Simulation summary

Within ωB97X-D3(BJ), the reactant complex of the gas-phase protolysis ScCl3 + CH3CH(CH3)OH → Sc(CH3CH(CH3)O)Cl2 + HCl (singlet) is found to have a H-Cl distance (bond that the reaction forms) of 2.97 Å and a H-Cl Mayer bond order (bond that the reaction forms) of 0.00.

Within HSE06 on r²SCAN+rVV10 geometries, monoclinic (P21/c) Hf0.5Zr0.5O2 with Al on 6.25% of the cation sites, compensating vacancies on 1.56% of the O sites and uncompensated vacancies on 1.56% of the O sites (stress-free, one quasi-random Hf15Zr15Al2O62 cell) (remark: not checked against measurements) is found to have a highest filled level relative to the polar Pca21 phase's (aligned at the anions) of 0.49 eV and a lowest empty level relative to the polar Pca21 phase's (aligned at the anions) of 0.32 eV.